Simulation summary

Compound; System; Theory; Remark; Result
a-InGaZnO4; "O atom (bonded to 2 In, 1 Ga and 1 Zn; 3.08 Å from the defect) at an O vacancy holding two H (charge +2; as one H on metal and a hydroxyl; the missing O was bonded to 2 Ga and 1 Zn; nearest metals Ga at 1.8 Å, Ga at 1.9 Å, Zn at 2.5 Å, Zn at 3.9 Å and Ga at 3.9 Å)"; DFT-r2SCAN; "such values missed their lab check; a learned potential made the glass"; "C_Q(¹⁷O) 2.77 MHz; electric field gradient asymmetry parameter 0.30"
amorphous In-Zn oxide (In:Zn = 1:2); "O atom (bonded to 5 Zn; 3.59 Å from the defect) at interstitial H (charge +1; as a hydroxyl; nearest metals Zn at 2.4 Å, Zn at 2.6 Å, Zn at 2.6 Å, Zn at 2.6 Å and Zn at 2.7 Å)"; LAK on r²SCAN geometries; "such values missed their lab check; a learned potential made the glass; the structure isn't a minimum in HSE06"; C_Q(¹⁷O) 1.75 MHz